Simulation summary

Task: estimate the HISS result for Co3Si (space group P6_3/mmc) (uniaxially strained by +2.4% along [0001]).
Answer: lowest optical phonon at the zone centre (negative if imaginary) -420.3 cm⁻¹

Q: What does HSE06 hybrid DFT give for MnIn (space group P6/mmm)?
A: The lowest optical phonon at the zone centre (negative if imaginary) is 51.03 cm⁻¹.

Task: estimate the PET-MAD-S 1.6 (machine-learned potential) result for K2NaLiS2 (space group P-4m2) (remark: without LO-TO splitting).
Answer: highest zone-center phonon 309 cm⁻¹

Task: estimate the HSE06 hybrid DFT result for Y3Rh2Ag (space group P4/mmm) (+1.5% (001) biaxial strain, out-of-plane dimension fixed) (remark: without LO-TO splitting).
Answer: highest zone-center phonon 188 cm⁻¹

Q: What does HSE06 hybrid DFT give for ZnZrNi2 (space group P4/mmm)?
A: The density of states within about 0.2 eV of the Fermi level is 0.433 states/eV per atom, the mean Fermi velocity is 5.221 10⁵ m/s, the shear modulus (Hill average) is 39.91 GPa, the Young's modulus (Hill average) is 109.1 GPa, the elastic constant C11 is 169.3 GPa and the elastic constant C12 is 117.5 GPa.

Task: estimate the DFT-LDA result for SrLi2PtPb (space group I4mm).
Answer: density of states within about 0.2 eV of the Fermi level 0.416 states/eV per atom

Q: What does HSE06 hybrid DFT give for TaCr7 (space group I4/mmm) (remark: doubtful: a missing or small moment may come from starting with too little spin, or none)?
A: The formation energy is 0.96 eV per atom.

Task: estimate the HSE06 hybrid DFT result for Ga4S4TeSe (space group Imm2) (remark: doubtful: it includes the strain energy of another functional's geometry).
Answer: formation energy -0.71 eV per atom